{"compound": "Hf₃ZnAl₃Si₂", "space_group": "P6̄2m, hexagonal", "method": "r2SCAN", "E_f [eV per atom]": -0.5}
{"compound": "NbPdSi", "space_group": "P6̄2m, hexagonal", "method": "r2SCAN+rVV10", "E_f [eV per atom]": -0.7}
{"compound": "CdZn3S4", "space_group": "P-4m2", "method": "WC", "E_f [eV per atom]": -0.8}
{"compound": "TaMoPt₂", "space_group": "Pmmm, orthorhombic", "method": "MACE-MPA-0 (machine-learned potential)", "E_f [eV per atom]": -0.5}
{"compound": "GeSn5C2", "space_group": "P3m1", "method": "HSE06", "E_f [eV per atom]": 0.7}
{"compound": "Cs₅NaH₄F₂", "space_group": "Cmmm, orthorhombic", "method": "PBEsol", "E_f [eV per atom]": -1.0}
{"compound": "RuCuGaAl", "space_group": "F4̄3m, cubic", "method": "PBEsol", "E_f [eV per atom]": -0.3}
{"compound": "PdPt3Al8", "space_group": "Pm-3m", "method": "HSE06", "remark": "doubtful: it includes the strain energy of another functional's geometry", "E_f [eV per atom]": -0.9}